PBEsol + dilute-defect thermodynamics predicts that Al3Y in P63/mmc (0.2 at.% excess Al) (remark: the same calculation in r2SCAN missed its lab check on diffusion in compounds; a lower path may exist) has a total effective activation energy (vacancy formation plus migration) for diffusion perpendicular to the c axis by Y vacancies at 300 °C of 4.12 eV, a Q_eff for basal-plane diffusion via divacancies at 300 °C, E_f + E_m of 4.92 eV and an E_a,eff(Y_i, basal, 300 °C), formation + migration of 7.53 eV.